DFT results

We ran GFN1-xTB (tight binding) on hexagonal Ti$_{6}$SeO$_{5}$ (space group #189) (+2% biaxial strain in the (10-10) plane) (remark: doubtful: the gap is so narrow that the bands may be crossed or inverted) and found that its computed minimum direct band gap is 0.024 eV.

When MgZnSe2 (space group R3m) (+3% biaxial strain in the (0001) plane, other dimensions held) is calculated with DFT-r2SCAN, the strain energy per atom is 16.96 meV atom⁻¹ and the average in-plane stress (tensile positive) is 3.525 GPa.